Simulation summary

Compound & System & Theory & Remark & Thermochemical onset at 0 K [eV] \\
\hline
the gas-phase dissociative electron attachment e⁻ + InFCl → InF⁻ + Cl & - & r2SCAN-D4//ωB97X-D3(BJ) & not checked against measurements & 1.59 \\
gas-phase dissociative electron attachment e⁻ + ScH(OMe)2 → ScH(OMe)⁻ + OCH3 & - & PBE0-D3(BJ)//ωB97X-D3(BJ) & not checked against measurements & 4.20 \\
ionizing collision of an electron with a free AlH(OH)$_{2}$ molecule producing Al(OH)$_{2}$ + H⁺ + 2e & - & ωB97M-V//ωB97X-D3(BJ) & not checked against measurements & 17.18 \\
dissociative electron capture by gaseous CF$_{2}$BrCF$_{2}$Br to give CF$_{2}$BrCFBr + F⁻ & parent molecule: 1,2-dibromotetrafluoroethane & CCSD(T)//ωB97X-D3(BJ) & not checked against measurements & 1.54 \\
gas-phase dissociative electron attachment e⁻ + SiMe(OMe)3 → Si(OMe)3 + CH3⁻ & - & CCSD(T)//ωB97X-D3(BJ) & not checked against measurements & 4.10 \\
gas-phase dissociative ionization e⁻ + SnH2(vinyl) → SnH(vinyl)⁺ (rearranged) + H + 2 e⁻ & - & r2SCAN-D4//ωB97X-D3(BJ) & not checked against measurements & 8.53 \\
gas-phase dissociative electron attachment e⁻ + P(OEt)3 → P(OEt)2 + OEt⁻ & - & PBE0-D3(BJ)//ωB97X-D3(BJ) & not checked against measurements & 2.23 \\
gas-phase ion-pair formation e⁻ + tBuNH2 → CH3C(CH2)(CH3)NH2⁺ (rearranged) + H⁻ + e⁻ & parent molecule: tert-butylamine & PBE0-D3(BJ)//ωB97X-D3(BJ) & not checked against measurements & 8.42 \\
gas-phase dissociative ionization e⁻ + MoCp(CO)2 → MoCp(CO) + CO⁺ + 2 e⁻ & - & PBE0-D3(BJ)//ωB97X-D3(BJ) & not checked against measurements; a ground state's spin is unsure & 16.19 \\
gas-phase dissociative ionization e⁻ + WOF4(OMe2) → WOF3(OMe2)⁺ + F + 2 e⁻ & - & r2SCAN-D4//ωB97X-D3(BJ) & not checked against measurements & 12.51 \\
gas-phase dissociative ionization e⁻ + MgCl(NHMe) → Mg(NHMe)⁺ + Cl + 2 e⁻ & - & B2GP-PLYP-D3(BJ)//ωB97X-D3(BJ) & not checked against measurements & 11.79 \\
the gas-phase dissociative ionization e⁻ + CF2BrI → CF2I + Br⁺ + 2 e⁻ & - & ωB97M-V//ωB97X-D3(BJ) & - & 14.37 \\
gas-phase dissociative ionization e⁻ + LaMeCl2 → LaMeCl⁺ + Cl + 2 e⁻ & - & B2GP-PLYP-D3(BJ)//ωB97X-D3(BJ) & not checked against measurements & 10.86 \\
the gas-phase dissociative ionization e⁻ + InF2(OH) → InF(OH)⁺ + F + 2 e⁻ & - & ωB97M-V//ωB97X-D3(BJ) & not checked against measurements & 12.78 \\
gas-phase EI fragmentation H$_{2}$O + e⁻ → [OH]⁺ + H + 2e⁻ & - & ωB97M-V//ωB97X-D3(BJ) & not checked against measurements & 17.97 \\
gas-phase ion-pair formation e⁻ + InEt3 → InEt2⁺ + C2H5⁻ + e⁻ & - & PBE0-D3(BJ)//ωB97X-D3(BJ) & not checked against measurements & 8.34 \\
the gas-phase ion-pair formation e⁻ + Zr(NHMe)4 → Zr(NHMe)3⁺ + NHMe⁻ + e⁻ & - & B2GP-PLYP-D3(BJ)//ωB97X-D3(BJ) & not checked against measurements & 8.93 \\
the gas-phase dissociative electron attachment e⁻ + C2F3Cl → CFClCF⁻ + F & parent molecule: chlorotrifluoroethylene & CCSD(T)//ωB97X-D3(BJ) & not checked against measurements & 2.86 \\
gas-phase OH⁺ formation via e⁻ + AlH$_{2}$(OH) → AlH$_{2}$ + OH⁺ + 2e⁻ & - & ωB97M-V//ωB97X-D3(BJ) & not checked against measurements & 18.56 \\
W(CO)$_{5}$⁻ + N$_{2}$ channel of dissociative attachment to W(CO)$_{5}$(N$_{2}$) in the gas phase & - & r2SCAN-D4//ωB97X-D3(BJ) & not checked against measurements & -1.26 \\
gas-phase dissociative electron attachment e⁻ + n-Si4H10 → SiH3SiHSiH2SiH3⁻ + H & parent molecule: tetrasilane & ωB97M-V//ωB97X-D3(BJ) & not checked against measurements & 1.30 \\
gas-phase electron-impact dissociative ionization In(OAc) + e⁻ → In⁺ + OAc + 2e⁻ & - & PBE0-D3(BJ)//ωB97X-D3(BJ) & not checked against measurements & 9.99 \\
gas-phase dissociative electron attachment e⁻ + GaH3(NHMe2) → GaH2(NHMe2)⁻ (as loosely held pieces) + H & - & PBE0-D3(BJ)//ωB97X-D3(BJ) & not checked against measurements & 2.86 \\
gas-phase dissociative electron attachment e⁻ + AlMe2(OSiH3) → AlMe(OSiH3)⁻ + CH3 & - & ωB97M-V//ωB97X-D3(BJ) & not checked against measurements & 2.30 \\
gas-phase dissociative ionization e⁻ + Rh(C5Me5)(CO)2 → Rh(CO)2⁺ + C5Me5 + 2 e⁻ & - & r2SCAN-D4//ωB97X-D3(BJ) & not checked against measurements; a ground state's spin is unsure & 11.63 \\
the gas-phase dissociative ionization e⁻ + SnMe3(CH2Ph) → SnMe3⁺ + CH2Ph + 2 e⁻ & - & r2SCAN-D4//ωB97X-D3(BJ) & not checked against measurements & 8.62 \\
gas-phase dissociative electron attachment e⁻ + Se(NHMe)2 → Se(NHMe)⁻ + NHMe & - & ωB97M-V//ωB97X-D3(BJ) & not checked against measurements & 0.75 \\
gas-phase dissociative electron attachment e⁻ + CrO2H(OiPr) → Cr(O)H(OiPr)⁻ + O & - & r2SCAN-D4//ωB97X-D3(BJ) & not checked against measurements; the double hybrid and the other functionals disagree & 4.02 \\
gas-phase dissociative ionization e⁻ + c-C3H6 → C3H5⁺ (SMILES [CH]1CC1) (rearranged) + H + 2 e⁻ & parent molecule: cyclopropane & B2GP-PLYP-D3(BJ)//ωB97X-D3(BJ) & this method's mean absolute error is over its lab check's limit & 11.24 \\
gas-phase dissociative ionization e⁻ + TaCl3(NEtMe) → TaCl2(NEtMe)⁺ + Cl + 2 e⁻ & - & r2SCAN-D4//ωB97X-D3(BJ) & not checked against measurements & 11.04 \\
ionizing electron–W(CO)$_{5}$(PH$_{3}$) collision in the gas phase that yields the W(CO)$_{5}$ cation, a neutral PH$_{3}$ fragment and 2 free electrons & - & PBE0-D3(BJ)//ωB97X-D3(BJ) & not checked against measurements & 10.09 \\
the gas-phase dissociative electron attachment e⁻ + ScCl3(OMe2) → ScCl3⁻ + Me2O & - & B2GP-PLYP-D3(BJ)//ωB97X-D3(BJ) & not checked against measurements & -0.19 \\